DFT results

an As1 Cu1 Ge1 Hf1(1 0 2) slab [P4/nmm, no. 129] was studied in r2SCAN, where its work function equals 4.17 eV.

Th3Ge2 [P4/mbm] was studied in r2SCAN, where its formation energy equals -0.75 eV/atom.

P-3m1 CaMg2Sb2(10-11) on R-3c Al2O3(0001), fit 2 was studied in r2SCAN+rVV10 with HSE06 band edges, where its valence offset (film less substrate) equals 4.06 eV and its conduction offset (film less substrate) equals -2.96 eV.

a Tm(0001) (P6_3/mmc)/Pt3Ge(101) (I4/mcm) junction was studied in r2SCAN+rVV10, where its work of separation equals 4.56 J/m², its shortest distance across equals 2.64 Å and its contact potential equals -2.08 eV.

a Li(110) (Im-3m)/Fe3C(010) (Pnma) junction, coincidence cell 2 was studied in r2SCAN+rVV10, where its work of separation equals 1.98 J/m², its shortest distance across equals 2.15 Å and its contact potential equals -0.917 eV.

a V2B3(010) (Cmcm)/Ba2HfS4(001) (I4/mmm) junction was studied in r2SCAN+rVV10 (remark: this method failed a lab check: work of separation), where its work of separation equals 1.40 J/m².

Fe1 Ni3 S4 [P-43m, no. 215] was studied in r2SCAN, where its formation energy equals -0.46 eV/atom.

a RbCl(110) (Fm-3m)/SrAl4O7(001) (C2/c) junction was studied in r2SCAN+rVV10, where its work of separation equals 0.846 J/m², its shortest distance across equals 2.29 Å and its interface dipole equals -1.50 eV.

AlAs/AlP, pseudomorphic on GaAs0.625P0.375(110) was studied in HSE06+SOC, where its electron barrier from the first layer into the second equals -0.187 eV, its hole barrier from the first layer into the second equals 0.545 eV, its calculated first layer's gap equals 1.78 eV and its calculated second layer's gap equals 2.14 eV.

Within r2SCAN+rVV10 with HSE06 band edges, the K3OI(100) (Pm-3m)/CaO(100) (Fm-3m) interface is found to have a valence offset (film less substrate) of 1.38 eV and a conduction offset (film less substrate) of -1.58 eV.

a Cu2HgSiTe4(001) (I-42m)/Ge(100) (Fd-3m) junction was studied in r2SCAN+rVV10, where its work of separation equals 0.852 J/m², its shortest distance across equals 2.34 Å and its interface dipole equals -0.281 eV.

the YOBr/WSe2 vdW heterojunction was studied in r2SCAN+rVV10, where its binding energy equals 13.2 meV/Å², its spacing equals 3.57 Å and its interface dipole equals -0.0810 eV.

Within r2SCAN+rVV10, a NbN(10-10) (P-6m2)/Cu2ZnSnSe4(100) (I-4) junction is found to have a shortest distance across of 3.22 Å and an interface dipole of 0.263 eV.

a Ti2Se(010) (Pnnm)/Au(111) (Fm-3m) junction was studied in r2SCAN+rVV10, where its work of separation equals 2.51 J/m², its shortest distance across equals 2.63 Å and its contact potential equals -1.48 eV.

Ni3Zr on top of a-Al2O3 was studied in r2SCAN (remark: a learned potential made the glass), where its work function of the parted electrode equals 3.65 eV and its unrelaxed work of separation equals 2.11 J/m².

a BaHBr(101) (P4/nmm)/RuSb2(010) (Pnnm) junction was studied in r2SCAN+rVV10, where its work of separation equals 0.543 J/m², its shortest distance across equals 1.81 Å and its interface dipole equals -0.904 eV.

calcite-type CrBO3 was studied in r2SCAN, where its largest atomic moment equals 2.44 μB, its magnetisation equals 0.00 T and its lead of parallel spins over the best other order equals -3 meV per magnetic atom.

Within r2SCAN+rVV10, a Pt3Ge2(100) (Pnma)/Au(111) (Fm-3m) junction is found to have a work of separation of 2.55 J/m², a shortest distance across of 2.67 Å and a contact potential of -0.173 eV.

a TiCoSb(110) (F-43m)/IrAs3(110) (Im-3) junction was studied in r2SCAN+rVV10, where its work of separation equals 2.68 J/m², its shortest distance across equals 2.28 Å and its interface dipole equals -0.421 eV.

Within r2SCAN+rVV10, a Nb(100) (Im-3m)/BaTe2(112) (I4/mcm) junction (remark: this method failed a lab check: work of separation) is found to have a work of separation of 2.53 J/m².

a Cu3Sn(001) (Pmmn)/Ba2ZrO4(001) (I4/mmm) junction was studied in r2SCAN+rVV10 (remark: this method failed a lab check: work of separation), where its work of separation equals 1.02 J/m².

Cr(110) on C-ended Ti3AlC(111) (antiperovskite structure) was studied in r2SCAN+rVV10, where its work of separation equals 4.77 J/m², its work of adhesion (at most twice the metal's surface energy) equals 4.77 J/m², its contact angle equals 58.5 degrees and its spacing equals 1.18 Å.

the BiNbO4(010) (Pnna)/Ta3N5(110) (Cmcm) interface was studied in r2SCAN+rVV10 with HSE06 band edges, where its valence offset (film less substrate) equals -1.45 eV and its conduction offset (film less substrate) equals 0.459 eV.

Within r2SCAN+rVV10 with HSE06 band edges, TaSi2(0001) (P6_422) deposited on As2Se3(010) (P2_1/c) (remark: this method failed a lab check: a barrier's change between two metals on one substrate) is found to have an electron barrier of 1.09 eV and a hole barrier of 0.872 eV.